Simulation summary

| compound | space group | case | method | E_surf [J/m2] |
|---|---|---|---|---|
| Nb36RhSi23 | Pmm2 | (201) surface | DFT (r2SCAN) | 2.42 |
| Ca₃CuPd(001) slab | P2₁/m | - | DFT (r2SCAN) | 0.67 |
| B₂Ni₅(201̄) slab | C2/c | spin-restricted | DFT (PBEsol) | 2.71 |
| Ba₄Cd₃Li₂P₆(011) slab | Cmcm | - | DFT (r2SCAN) | 0.66 |